Computed values

formula; symmetry; case; functional; remark; result
the reaction Ta(N(CH3)2)4(NH)* + H* → Ta(N(CH3)2)3(NH)* + HN(CH3)2* on N-terminated ε-TaN(10-11); -; -; harmonic transition-state theory on RPBE//rev-vdW-DF2; -; "common logarithm of the rate constant of the forward reaction in s⁻¹ per site, at 200 °C and unit coverages -9.8; common logarithm of the rate constant of the forward reaction in s⁻¹ per site, at 300 °C and unit coverages -5.8; common logarithm of the rate constant of the forward reaction in s⁻¹ per site, at 400 °C and unit coverages -3.0; common logarithm of the rate constant of the back reaction in s⁻¹ per site, at 300 °C and unit coverages -21.1"
sapphire (Al2O3); -; Zr_Al-La_Al complex, charge +2, spin 1/2, about C1 symmetry, nucleus: Al with 6 O at 1.78 to 2.03 Å, 1.97 Å from the atom with the most spin; DD-PBE0 on HSE06 geometries; the isotropic part lacks core polarization; "²⁷Al Fermi contact coupling A_iso -14.4 MHz; ²⁷Al dipolar hyperfine coupling b (A∥ = a_iso + 2b) 0.61 MHz"
pre-reactive complex of the abstraction RhH(CO)4 + F → Rh(CO)4 + HF in the gas phase; -; doublet; ωB97X-D3(BJ); -; "entropy relative to the separated reactants at 298 K and 1 bar -73.2 J/(mol K); length of the extra rhodium-fluorine bond connecting the two reaction partners 2.01 Å; Mayer bond order for the additional inter-reactant Rh-F bond 0.61; total Hirshfeld charge of the reactant 1 fragment 0.43 e; net spin population on the first reactant fragment 0.95"
SiO2-on-Si3N4 structure; -; "Si atom (bonded to 3 O at 1.65 to 1.70 Å and 1 Si at 2.36 Å; 1.3 Å from the defect's centre; 1.5 Å into the amorphous SiO2 from the interface) at an O vacancy (charge -2; 0.4 Å into the amorphous SiO2 from the interface) in a stack"; r²SCAN ΔSCF on HSE06 geometries; "atoms' shifts narrowly missed their lab check; one small model of the interface; the carrier is trapped on other atoms nearby; the frozen core made Si's shifts 12% too large in test molecules"; EB(Si 2p, with defect) − EB(Si 2p, same atom without defect) -2.52 eV
zinc blende InP; -; v_P-Mg_In complex, charge +1, spin 1/2, about C3v symmetry, nucleus: In with 4 P at 2.55 to 2.59 Å, 4.03 Å from the atom with the most spin, mean of 3 alike; hybrid DFT (HSE06); "this charge is never the stable one; the isotropic part lacks core polarization"; "isotropic part of the ¹¹⁵In hyperfine interaction 30.1 MHz; ¹¹⁵In anisotropic HF coupling A_aniso (A∥ = A_iso + 2A_aniso) 2.83 MHz"
wurtzite AlN co-doped with Mg (16.7% of cation sites) and Hf (16.7% of cation sites); -; (0001) film at -1% biaxial strain, one quasi-random Al32Mg8Hf8N48 cell, uniform polarization reversal through the layered hexagonal structure; DFT (PBEsol); "the same calculation in r2SCAN+rVV10 missed its lab check; real films switch at far lower fields"; "Ec (intrinsic, max. path slope, forward) 25.7 MV/cm; intrinsic coercive field for backward switching, from the steepest slope of the energy path 25.2 MV/cm"
planar-constrained hexagonal h-GaN with 25% of the cations replaced by Ca and 25% by Ge; -; stress-free, one quasi-random Ga24Ca12Ge12N48 cell; r²SCAN+rVV10; the same calculation in HSE06 missed its lab check; theoretical Eg (counting any defect levels) 0.82 eV
zinc-blende GaP; F-43m; O on P's site next to a vacancy of Ga, charge -2, atom: P with 3 Ga at 2.31 to 2.32 Å, 2.1 Å from the defect; HSE06 ΔSCF on r²SCAN geometries; "such values missed their lab check, which had only other elements; one k-point can split like atoms by about 0.3 eV"; P 2p binding energy shift with respect to the pristine bulk -1.44 eV
SiMe3Cl adsorbed on zinc-blende ZnS(110), with one H2S for each top Zn, a third of them split into SH and H; -; coverage 0.82 per nm², intact; HSE06-D3//r²SCAN+rVV10; not checked against measurements; binding energy to the surface (negative if bound) -0.53 eV
monoclinic HfO2; P21/c, no. 14; Cu_i-Lu_Hf complex, charge +1, spin 1/2, about C1 symmetry, nucleus: Cu with 4 O at 1.90 to 1.92 Å and 2 Hf at 2.55 Å, part of the defect and with the most spin; DD-PBE0 on HSE06 geometries; "transition-metal guests' couplings missed their lab check; much of the isotropic part may be the PAW potential's error; the orbital term is left out, and may be large"; copper-63 isotropic hyperfine parameter -365 MHz
the gas-phase ligand exchange MoO2Cl2 + SiF4 → MoO2ClF + SiClF3; -; -; ωB97X-D3(BJ); -; "reacting Mo-Cl bond length in reactant 1 2.24 Å; Mayer bond order of the first reactant's reacting molybdenum–chlorine bond 1.00; q(Mo) (Hirshfeld, reactant 1) 0.89 e; Si–F bond length (reacting bond, second reactant) 1.57 Å; MBO of the reacting Si–F bond in reactant 2 1.20; Si Hirshfeld charge (reactant 2) 0.69 e"
3C-SiC crystal (F-43m) with 1.5×10²¹ titanium atoms per cubic centimeter incorporated on 3.12% of its carbon sites; -; periodic array of neutral dopants, at the undoped r2SCAN lattice, site symmetry 3m, no spin-orbit coupling; TASK on r²SCAN geometries; "not checked against measurements; the conduction band edge is ill-defined"; "ΔE of the lowest split CBM level (doped minus undoped) -0.942 eV; spectral weight of the lowest level of the split conduction band edge 10 %; shift of the second-lowest split CBM level upon doping -0.647 eV; spectral weight of the second-lowest sublevel of the split CBM 20 %; energy shift due to doping of the third-lowest-lying level of the split conduction band bottom 0.193 eV; spectral weight of the third-lowest split conduction-band-edge level 53 %"